compound & system & method & remark & calculated E$_{g}$ (slab, before recoil) [eV] \\
\hline
Cl-modified GaAs(110) (3.0 Cl nm⁻² added to the bare surface) & recoil ejection of As from the surface, kick along the outward normal to the As atom, which has 2 As-Ga and 1 As-As bonds to the surface and lies 0.50 Å below the highest atom, 1.35 nm² cell at 0 K & r2SCAN & on a coarse k-mesh that may miss the band edges & 1.63 \\